Computed values

Compound & Symmetry & System & Method & Remark & Result \\
\hline
ZrCd$_3$(111) slab & Pm-3m, cubic & 12.5 Å thick film & r2SCAN & - & E$_{surf}$ 1.17 J/m2 \\
CrZn4 & I4/m & - & vdW-DF & - & magnetization M 0.71 Bohr magnetons per atom \\
Cd$_2$Zn$_3$O$_5$ & R-3m, rhombohedral & substitutional manganese on the zinc site (site 1 of 2), 1-in-12 replacement & PBEsol & doubtful: the moment doesn't fit the electron count, so bands are partly filled on this k-mesh & density of states within about 0.4 eV of the Fermi energy 0.061 states/eV per atom; spin polarization near the Fermi level 69.89 %; total spin magnetic moment of the cell 4.594 μB; maximum local spin moment 3.925 μB \\
Ru$_7$Ir$_5$ & P3m1, trigonal & substitutional nickel on the ruthenium site (site 3 of 7), x_Ni = 14.3% & r²SCAN+SOC & - & density of states within about 0.4 eV of the Fermi energy 0.946 states/eV per atom \\
Cd$_2$OS(010) slab & Cm, monoclinic & 5.8 Å thick film & MACE-MPA-0 (machine-learned potential) & - & E$_{surf}$ 0.47 J/m2 \\
Ca$_2$Pt$_4$NiGe$_3$ & P-4m2, tetragonal & - & r2SCAN & - & density of states within about 0.4 eV of the Fermi energy 0.609 states/eV per atom \\
ScCoPtGa(110) slab & F-43m, cubic & 6.5 Å thick film & PBEsol & - & calculated band gap 0.00 eV \\
ScRuIn & - & (10-10) film, thickness ≈ 11 Å, indices referred to the ordered cell, Si substituted for the outermost In & optB88-vdW & - & calculated band gap 0.00 eV \\
MgGeAs2 & I-42d & In substituting for Ge, 1 in 8 & r²SCAN+D3(BJ) & doubtful: it includes the strain energy of another functional's geometry & substitution energy E$_{sub}$ 0.39 eV \\
Ca3TaN3 & Cmcm & - & vdW-DF3-opt1 & - & calculated largest energy gap near the Fermi level 0.810 eV; calculated HOMO-LUMO gap 0.810 eV \\
Ca$_2$IrPt$_3$Al$_4$ & C222, orthorhombic & - & r2SCAN & - & density of states within about 0.4 eV of the Fermi energy 0.388 states/eV per atom \\
Ba$_3$SrSnS$_5$ & Cm, monoclinic & - & HSE06 & - & E$_{onset}$ (α = 10 μm⁻¹) 2.223 eV; 193 nm refractive index 2.075; k at 193 nm 1.184 \\
In$_3$Ga$_5$C$_6$ & Pm, monoclinic & - & r2SCAN & - & density of states within about 0.4 eV of the Fermi energy 0.064 states/eV per atom \\
WMoS$_3$Se & Pmc2$_1$, orthorhombic & sheet, 1L & HSE06+D3 & doubtful & conduction band minimum below the vacuum level 3.96 eV \\
IrPt2Al3 & I4/mmm & - & r²SCAN+D3(BJ)+SOC & - & density of states within about 0.4 eV of the Fermi energy 0.217 states/eV per atom \\
Hf$_2$Zr$_2$SnS$_{10}$ & C2/m, monoclinic & sheet, 1L & r²SCAN+D3(BJ) & - & directionally averaged hole effective mass (harmonic mean) 0.382 mₑ \\